- antipolar orthorhombic (Pbca) ZrO₂ doped with 6.25 cat.% Mg, charge-compensated by oxygen vacancies on 3.12% of the O sites, Zr₃₀Mg₂O₆₂ SQS supercell, one configuration, matched to the polar phase's (111) plane at +2% biaxial strain, own lowest-energy orientation: r²SCAN (remark: not checked against measurements) energy difference ΔE w.r.t. the monoclinic (m) film 16.7 meV per formula unit
- antipolar orthorhombic (Pbca) ZrO2 with Sr on 6.25% of the cation sites and compensating vacancies on 3.12% of the O sites, clamped to the polar phase's (111) plane at +2% biaxial strain, in its own lowest orientation, one quasi-random Zr30Sr2O62 cell: LDA (remark: not checked against measurements) energy difference ΔE w.r.t. the monoclinic (m) film -26.9 meV per formula unit